DFT results

| crystal | space group | case | experimental value | functional | remark | specific surface energy [J/m²] |
|---|---|---|---|---|---|---|
| (100) MnRuP2 surface | Pmn21 | 5.9 Å film | - | PBEsol | doubtful | 2.1 |
| yttrium niobate (YNbO4) | P2/c | (001) surface, 5.3 Å film | - | PBE | - | 0.7 |
| (11-20) wurtzite boron nitride surface | - | 8.9 Å film | - | PBE | - | 2.2 |
| (001) W2MoSi6 surface | Fmmm | 13.7 Å film | - | r2SCAN | doubtful: it includes the strain energy of another functional's geometry | 2.4 |
| (010) ScTiN2 surface | Pmmn | 6.6 Å film | - | AM05 | doubtful: it includes the strain energy of another functional's geometry | 1.3 |
| (010) Fe2CoNi surface | Cm | 6.3 Å film | - | SevenNet-0 (machine-learned potential) | - | 2.4 |
| (111) 3C-silver surface | - | 7.0 Å film | Ag (Fm-3m): mean surface energy 1.14 J/m² | MEAM (force field) | - | 0.8 |
| (001) ordered Sc0.5In0.5N surface | I41/amd | 4.5 Å film | - | WC | doubtful: it includes the strain energy of another functional's geometry | 1.1 |
| (010) orthorhombic nickel germanide surface | - | 3.4 Å film | - | PBE | doubtful: it includes the strain energy of another functional's geometry | 1.1 |
| (11-20) ordered ZnSe0.5Te0.5 surface | P3m1 | 6.3 Å film | - | PBEsol+D3(BJ) | doubtful: it includes the strain energy of another functional's geometry | 0.6 |
| (010) ordered Ge0.5Si0.5O2 surface | Cmmm | 6.1 Å film | - | PBEsol | - | 0.9 |
| (101) NiIn2 surface | I4/mcm | 8.4 Å film | - | PBE | - | 0.7 |
| (100) ordered TiSi0.5Ge0.5 surface | C2/m | 8.7 Å film | - | PBEsol | - | 1.3 |
| BaGe3 | P63/mmc | (10-11) surface, 11.5 Å film | - | PBEsol | - | 0.5 |
| (111) cuprite cuprous oxide surface | - | 9.8 Å film | - | PBE | doubtful: it includes the strain energy of another functional's geometry | 0.7 |
| (010) ordered Sc0.6Al0.4N surface | Immm | 8.9 Å film | - | PET-OMat-S+D3(BJ) (machine-learned potential) | - | 1.6 |
| (11-20) ScTaPd2Sn2 surface | R3m | 8.9 Å film | - | MACE-MPA-0 (machine-learned potential) | - | 1.2 |
| (001) rocksalt scandium nitride surface | Fm-3m | 11.2 Å film | - | revPBE | doubtful: it includes the strain energy of another functional's geometry | 1.0 |
| distrontium cuprate (Sr2CuO3) | Immm | (100) surface, 7.1 Å film | - | PBE | - | 1.2 |
| CaCd2As2 | P-3m1 | (11-20) surface, 6.7 Å film | - | MS2 | doubtful: it includes the strain energy of another functional's geometry | 0.8 |
| vacancy-ordered double perovskite Cs2PtBr6 | Fm-3m | (110) surface, 15.0 Å film | - | PBEsol | - | 0.1 |
| PtCoO2 | R-3m | (11-20) surface, 8.6 Å film | - | PBE | - | 1.6 |
| Sc2O3 | R-3c | (0001) surface, 4.8 Å film | - | rigid-ion Morse (force field) | - | 1.8 |
| (110) TiRuNiGa surface | P4mm | 8.7 Å film | - | PBEsol | - | 1.8 |